Crystal & Functional & Remark & Result & experiment \\
\hline
germanium (111)–tantalum trialuminide interface & r2SCAN with HSE06 band edges & this method failed its lab check & electron barrier 0.71 eV; hole barrier -0.06 eV & - \\
molybdenum disilicide (110)/1L-SnSe2 junction & r2SCAN+rVV10 with HSE06 band edges & the sheet didn't stay whole; this method failed a lab check: a barrier's change between two contacts, against spectra & electron barrier 0.596 eV; hole barrier 0.839 eV & - \\
iridium (001)/zirconium silicate (101) interface & r2SCAN+rVV10 with HSE06 band edges & - & electron barrier 3.13 eV & - \\
monoclinic zinc metasilicate (010) covered by hexagonal dihafnium sulfide (0001) & r2SCAN+rVV10 with HSE06 band edges & this method failed a lab check: a barrier's change between two metals on one substrate & electron barrier 0.71 eV; hole barrier 4.84 eV & - \\
O-terminated diamond (110)–Ti2Pd interface & r2SCAN with HSE06 band edges & this method failed its lab check & electron barrier 2.57 eV; hole barrier 2.73 eV & - \\
wurtzite-stannite Cu2HgSiSe4 (010) covered by monoclinic Ni3Sn4 (100) & r2SCAN+rVV10 with HSE06 band edges & this method failed a lab check: a barrier's change between two metals on one substrate & electron barrier 0.23 eV; hole barrier 0.81 eV & - \\
Cmcm TiSi2(010) on Fm-3m Mg2Sn(111) & r2SCAN+rVV10 with HSE06 band edges & this method failed a lab check: a barrier's change between two metals on one substrate & electron barrier 0.05 eV; hole barrier -0.01 eV & - \\
amorphous Al0.9Ga0.1O0.91N0.39 on GaN & r2SCAN with hybrid band edges & a learned potential made the glass; this method failed a lab check: barrier for electrons & electron barrier 1.869 eV & - \\
F-43m NiMnSb(110) on I-42d AgGaSe2(101) & r2SCAN+rVV10 with HSE06 band edges & this method failed a lab check: a barrier's change between two metals on one substrate & electron barrier 0.37 eV; hole barrier 1.02 eV & - \\
silicon (100)–nickel monosilicide interface, with interfacial Cl & r2SCAN with HSE06 band edges & this method failed its lab check & electron barrier 0.59 eV; hole barrier 0.53 eV & - \\
AlGaN2 (000-1)–RuSb interface & r2SCAN with HSE06 band edges & this method failed its lab check & electron barrier 2.64 eV; hole barrier 1.55 eV & - \\
cadmium telluride (110)–indium interface & r2SCAN with HSE06 band edges & this method failed a lab check: a barrier's change between two contacts on one III–V crystal; this method failed a lab check: a barrier's change between two nitrides or other such compounds on Si or Ge & electron barrier 0.07 eV; hole barrier 1.17 eV & In on CdTe: Schottky barrier for electrons = 0.69 eV (300 K, n-type; average where reported values spread) \\
indium arsenide (100)–TaIr interface & r2SCAN with HSE06 band edges & this method failed its lab check & electron barrier -0.38 eV; hole barrier 0.63 eV & - \\
4H-SiC (000-1)–Zr2Ni interface & r2SCAN with HSE06 band edges & this method failed its lab check & electron barrier 2.11 eV; hole barrier 1.03 eV & - \\
Pd3Pb on ZnO(000-1) & r2SCAN with HSE06 band edges & this method failed its lab check & electron barrier 0.75 eV; hole barrier 1.75 eV & - \\
O-terminated diamond (100)–hafnium carbide interface & r2SCAN with HSE06 band edges & this method failed its lab check & electron barrier 3.23 eV; hole barrier 2.07 eV & - \\
InAlAs2 (110)–osmium interface & r2SCAN with HSE06 band edges & this method failed a lab check: a barrier's change between two contacts on one III–V crystal; this method failed a lab check: a barrier's change between two nitrides or other such compounds on Si or Ge & electron barrier 0.08 eV; hole barrier 1.28 eV & - \\
Rh(111) on Li-ended LiAlO2(101) (γ-LiAlO2 structure) & r2SCAN+rVV10 with HSE06 band edges & - & electron barrier 3.12 eV & - \\
hexagonal aluminum nitride (10-10) covered by hexagonal SrPd5 (11-21) & r2SCAN+rVV10 with HSE06 band edges & this method failed a lab check: a barrier's change between two metals on one substrate & electron barrier 3.40 eV; hole barrier 2.24 eV & - \\
silicon (100)–pentatitanium trisilicide interface, with interfacial As & r2SCAN with HSE06 band edges & this method failed its lab check & electron barrier 0.22 eV; hole barrier 0.89 eV & - \\
InGaAs2 (110)–Lu3Si5 interface & r2SCAN with HSE06 band edges & this method failed a lab check: a barrier's change between two contacts on one III–V crystal; this method failed a lab check: a barrier's change between two nitrides or other such compounds on Si or Ge & electron barrier -0.64 eV; hole barrier 1.16 eV & - \\
Pm-3m NdHg(100) on I4/mmm CaO2(001) & r2SCAN+rVV10 with HSE06 band edges & this method failed a lab check: a barrier's change between two metals on one substrate; 4f levels left out & electron barrier 1.21 eV; hole barrier 3.90 eV & - \\
K(110) on Sn-ended CaSnO3(010) (orthorhombic perovskite structure) & r2SCAN+rVV10 with HSE06 band edges & - & electron barrier 0.37 eV & - \\
platinum ditelluride/1L-α-In2Se3 (tetrahedral indium down) junction & r2SCAN+rVV10 with HSE06 band edges & this method failed a lab check: a barrier's change between two contacts, against spectra & electron barrier 0.34 eV; hole barrier 1.198 eV & - \\